Eu3S4 (space group I-43d) | r2SCAN | density: 6.15 g/cm³; vs experiment: density 6.27 g/cm³ (x-ray)
cubic Ir7Zn (space group No. 225) | r2SCAN | nearest neighbours (Ir–Ir): 2.71 Å | nearest neighbours (Ir–Zn): 2.71 Å
LuCu2 (space group Imma) | r2SCAN | volume: 17 Å³/atom
rhombohedral ordered La2AgGa0.5Al0.5 (space group No. 166) | r2SCAN | field gradient Vzz (Al): -0.13 ×10²¹ V/m² | field gradient's asymmetry (Al): 0.00 | quadrupole coupling size (Al): 0.464 MHz | highest NQR line (Al): 0.139 MHz
V12FeGa3 (space group Pmmm) | r2SCAN | site moments (Fe): -1.71 μB
Y3Ge2 (space group P4/mbm) | r2SCAN | electrons per atom (filled shells, Y 4d): 2.0 | band centre from the Fermi level (filled shells, Y 4d): -1.80 eV | electrons per atom (filled shells, Ge 4s): 1.3 | band centre from the Fermi level (filled shells, Ge 4s): -8.55 eV | electrons per atom (filled shells, Ge 4p): 3.1 | band centre from the Fermi level (filled shells, Ge 4p): -2.42 eV
tetragonal AgCuF3 (space group No. 127) | r2SCAN | site moments (Cu): 0.77 μB
elpasolite Cl6Cs2LaNa | r2SCAN+rVV10 | mean Bader charge (Cs): 0.89 e | mean Bader charge (Na): 0.88 e | mean Bader charge (La): 2.09 e | mean Bader charge (Cl): -0.79 e
Ca2Os3B5 (space group C2) | r2SCAN | electrons per atom (filled shells, Os 5d): 7.0 | band centre from the Fermi level (filled shells, Os 5d): -3.53 eV | electrons per atom (filled shells, B 2p): 2.6 | band centre from the Fermi level (filled shells, B 2p): -4.49 eV
tetragonal ordered Hf0.5Zr0.5Co2B2 (space group No. 123) | r2SCAN | electrons per atom (filled shells, Hf 5d): 2.9 | band centre from the Fermi level (filled shells, Hf 5d): -3.54 eV | electrons per atom (filled shells, Zr 4d): 2.9 | band centre from the Fermi level (filled shells, Zr 4d): -3.22 eV | electrons per atom (filled shells, Co 3d): 7.8 | band centre from the Fermi level (filled shells, Co 3d): -2.27 eV
monoclinic CoFeGeSi (space group No. 4) | r2SCAN | electrons per atom (filled shells, Ge 4p): 2.9 | band centre from the Fermi level (filled shells, Ge 4p): -5.22 eV | electrons per atom (filled shells, Si 3p): 2.8 | band centre from the Fermi level (filled shells, Si 3p): -5.13 eV
rhombohedral CaCu3S3 (space group No. 148) | r2SCAN | mean Bader basin volume (Ca): 12.9 Å³ | mean Bader basin volume (Cu): 12.8 Å³ | mean Bader basin volume (S): 24.5 Å³